1. Ge2Te3 in P-3m1: optB86b-vdW computed band gap 0.00 eV
2. Pb3Lu5 in P63/mcm: r2SCAN bulk modulus 69 GPa
3. Dy2TeS2 in Immm: HSE06 (remark: 4f moments left out) net moment 0.00 μB/atom
4. W5V3 in P4/mmm: linear response in r²SCAN electron-phonon coupling λ in r2SCAN 0.22
5. Bi3In2Ba2 in C2/m: r2SCAN shear modulus 12 GPa, Young's modulus 33 GPa
6. PtVB in Cmcm: r2SCAN density 12.70 g/cm³, energy above competing phases 38 meV/atom, cohesive energy 6.18 eV/atom, states at Fermi level 0.58 per eV per atom
7. HgAu in P63/mmc: r2SCAN volume 23.0 Å³/atom
8. Ti3GeO8 in C222: G0W0 with spin-orbit coupling computed band gap 4.19 eV
9. Sn2GdLi in P4/mmm: r²SCAN, with independent particles film's extinction coefficient k at 365 nm 2.52, film's refractive index n at 365 nm 1.88
10. ZnBa3O4 in R-3c, temperature: 900, bands: hse06, carriers: holes, doping: 19: strained cells' levels (r²SCAN, without spin-orbit coupling) holes' deformation potential 1.1 eV
11. Cd2MgS3 in Cmc21: HSE06 complexity factor of the holes in HSE06 1.3, hole mass in HSE06, in the lightest direction 1.46 mₑ, hole mass in HSE06, in the heaviest direction 1.59 mₑ, least vertical distance from the holes' band to the next, near its edge, in HSE06 0.01 eV, assured complexity factor of the holes in HSE06 1.3, assured density-of-states mass of the holes in HSE06 1.80 mₑ
12. Zn3CaSr in Cmcm: r²SCAN+rVV10 energy of formation -0.22 eV/atom
13. Hg2GeF6 in R3m: r²SCAN+rVV10 density 5.64 g/cm³, energy above competing phases 95 meV/atom, cohesive energy 3.25 eV/atom
14. Ti4LaS8 in R-3m: r2SCAN net moment 0.00 μB/atom
15. FeAsTe in P21/c: HSE06 computed least direct gap 1.61 eV
16. InPt4Sc3 in Pmma: r2SCAN width of the hyperbolic range of photon energy 0.00 eV, chroma C* 26, lightness L* 74, redness a* 11, yellowness b* 24, least plasma energy over polarisations 5.01 eV
17. Cr3B4 in Immm: r2SCAN largest atomic moment 1.48 μB, magnetisation 0.00 T, size of the spin polarisation at Fermi level 0.00 %, lead of parallel spins over the best other order -28 meV per magnetic atom
18. CuCa4 in Cmcm: PBEsol net moment 0.00 μB/atom
19. ZrHf2N2 in R-3m: derived from Eliashberg theory (on r²SCAN's linear response, with PBEsol's spin-orbit correction) depairing current density without defects 0.46 MA/cm²
20. BaLa5Bi6 in C2/m: r²SCAN+rVV10 density 7.67 g/cm³, energy above competing phases 46 meV/atom, cohesive energy 4.43 eV/atom, states at Fermi level 0.44 per eV per atom
21. W2As3 in C2/m: r²SCAN, from the optical spectrum plasma energy of the free electrons 2.42 eV
22. AlIn2AsSe3 in P1: r²SCAN+rVV10 bulk modulus 40 GPa
23. Tl3TaO4 in P63: r²SCANh volume 25.0 Å³/atom
24. Pd7Fe5 in C2/m: r2SCAN volume 14.0 Å³/atom